Calculations on an O atom occupying a N lattice site (site 2 of 2) in Ti4CN3 [Pmmm, #47] (8.33% O) with PBEsol yield a DOS within ~0.4 eV of EF of 0.380 states/eV per atom.

With PBE, we obtain for the (11-20) facet of Ge5Si2C3 [R3m, #160] (3.5 Å film) a γ_surf of 0.5 J m⁻².

Calculations on CsMgBr3 [R-3m] with PBEsol+D3(BJ) yield a cell volume per atom of 30 Å3/atom.

With LDA, we obtain for an atomically thin sheet of AuTlI4 [P2_1/c, #14] (1 layer) a VBM depth below vacuum of 5.9 eV.

Calculations on Mg2SnSiN4 [Pc] with PBE yield a hole effective mass (harmonic mean over directions) of 1.892 m_e.

With PBEsol, we obtain for a Cd atom occupying a Ga lattice site (site 1 of 2) in ordered In0.5Ga0.5P0.75As0.25 [Pm, #6] (12.5% Cd) a unit cell dimension a of 6.681 angstrom, a length of lattice vector b of 3.996 angstrom, a c-axis lattice parameter of 7.038 angstrom, an average bond length at the dopant site (4 nearest neighbors) of 2.540 angstrom and a per-atom volume change ΔV/V0 of 1.086 %.

With PET-OMat-S+D3(BJ) (machine-learned potential), we obtain for a sheet of Sn2PtS2Se4 [Cm] (1 layer) a cleavage energy of 0.4 J m⁻².

With MACE-MPA-0 (machine-learned potential), we obtain for Al2InGa3Sb6 [P31m, #157] a G_Hill of 24.11 GPa, a Young's modulus E in the Hill approximation of 62.11 GPa, a maximum phonon frequency at Γ (simulation cell) of 289.4 cm-1, a ΔE_mix vs. P3m1 InGaSb2 and P3m1 AlGaSb2 of -2.930 meV atom⁻¹, a Hill-averaged Poisson ratio of 0.288 and an estimated Vickers hardness (empirical correlation) of 3.640 GPa.

With PBEsol, we obtain for a substitutional Al dopant in lonsdaleite Ge (under +2.4% of biaxial strain in the (0001) plane, 6.25% Al) a unit cell dimension a of 4.102 angstrom, a c-axis lattice parameter of 6.580 angstrom, an average bond length at the dopant site (4 nearest neighbors) of 2.488 angstrom and a per-atom volume change ΔV/V0 of 0.312 %.

With PBEsol, we obtain for Mg2ZnS3 [P-3m1] a unit cell dimension a of 3.628 angstrom, a c-axis lattice parameter of 8.870 angstrom, a density ρ of 3.453 g/cm3, an average distance from each atom to its closest neighbor of 2.552 angstrom and a shortest interatomic distance d_min of 2.527 angstrom.

With PBEsol, we obtain for neutral interstitial Cu in ordered Sn0.2Si0.8C [R3m, #160] (40-atom cell, from the pure elements) a defect formation enthalpy ΔHf of 4.8 eV.

With PBEsol, we obtain for the (100) facet of RuPt [Pmn2_1, #31] (5.4 Å film) a DOS within ~0.2 eV of EF of 1.550 states/eV per atom.

With PET-OMAD-S (machine-learned potential), we obtain for ordered In0.25Ga0.75P0.5As0.5 [Pm, #6] a K0 of 68 GPa.

With rigid-ion Morse (force field), we obtain for the (100) facet of TiGeO4 [Cmmm, #65] (9.6 Å film) a γ_surf of 1.9 J m⁻².

With HSE06@PBE, we obtain for an atomically thin sheet of Sb3GaSeS3Te2 [Cm, #8] (2 layers) a computed minimum direct band gap of 0.494 eV.

Calculations on YScInN3 [P3m1, #156] with PBE yield a unit cell dimension a of 3.354 angstrom, a c-axis lattice parameter of 8.038 angstrom, a density ρ of 6.166 g/cm3, an average distance from each atom to its closest neighbor of 2.329 angstrom and a shortest interatomic distance d_min of 2.273 angstrom.

Calculations on the (10-10) surface of Fe2Ni [P-3m1] (3.5 Å film) with EAM (force field) yield a γ_surf of 1.8 J m⁻².

Calculations on a neutral In vacancy in InGaSe2 [P-6m2] (32-atom cell, from the pure elements) with SevenNet-l3i5+D3(BJ) (machine-learned potential) yield a defect formation enthalpy ΔHf of 1.7 eV.

Calculations on a Ga atom occupying an Al lattice site (14-fold site) in ZrMn4Al8 [I4/mmm, #139] (6.25% Ga) with LDA yield a DOS within ~0.4 eV of EF of 0.688 states/eV per atom.

Calculations on the (010) facet of Fe3PtPdNi [Amm2, #38] (3.7 Å film) with EAM (force field) yield a γ_surf of 2.1 J m⁻².

Calculations on the (101) surface of InTe [I4/mcm] (10.8 Å film) with WC (remark: doubtful: it includes the strain energy of another functional's geometry) yield a γ_surf of 0.5 J m⁻².

Calculations on Zn4HfSnO8 [F-43m, #216] with HSE06@PBE yield a computed band gap Eg of 2.9 eV.

Calculations on the (101) surface of PdNi2 [I4/mmm] (5.2 Å film) with LDA yield a DOS within ~0.2 eV of EF of 2.070 states/eV per atom, an electron spin polarization in an energy window around EF of -83.93 % and a largest atomic spin magnetic moment of 0.837 Bohr magnetons.

With r2SCAN+SOC, we obtain for a B atom occupying a C lattice site (next to 6 Hf) in HfNbAlC [P-3m1, #164] (1 in 8) a DOS within ~0.4 eV of EF of 0.352 states/eV per atom.

With HSE06@PBE, we obtain for an atomically thin sheet of AlN [P-6m2, #187] (2 layers) (remark: doubtful) a VBM depth below vacuum of 6.5 eV. Experimentally, AlN (P63mc) has an ionisation energy of 9.5 eV (air-exposed epitaxial film, unchanged after sputter and anneal, synchrotron ARUPS).

Calculations on a (001) film of MoGe2 (about 8 Å thick, with As for the outermost Ge) with PBE yield a workfunction of 4.7 eV.

With PBE+D3(BJ), we obtain for Zr substituting for Nb in NbWS3Se [P3m1] (1 in 4) a substitution energy of -0.3 eV.

Calculations on the (100) surface of Rb2SiBrI5 [I4mm] (3.9 Å film) with CHGNet 0.3.0 (machine-learned potential) yield a γ_surf of 0.0 J m⁻².

With PBEsol, we obtain for the (101) facet of theta-Al2Cu [I4/mcm, #140] (9.5 Å film) a DOS within ~0.2 eV of EF of 0.403 states/eV per atom.

Calculations on a neutral S interstitial in ordered Mg0.25Cd0.25Zn0.5S [P3m1, #156] (under +1.5% of biaxial strain in the (0001) plane, 32-atom cell, from the pure elements) with PBEsol yield a defect formation enthalpy ΔHf of 1.5 eV.

Calculations on PdTeSe [P2_13, #198] with MACE-MPA-0 (machine-learned potential) yield a cell volume per atom of 23 Å3/atom.

Calculations on P substituting for Ge (site 1 of 4) in SnGe4 [C2/m] (6.25% P) with PBE yield a unit cell dimension a of 13.88 angstrom, a length of lattice vector b of 4.240 angstrom, a c-axis lattice parameter of 10.23 angstrom, an average bond length at the dopant site (4 nearest neighbors) of 2.516 angstrom and a per-atom volume change ΔV/V0 of -0.004 %.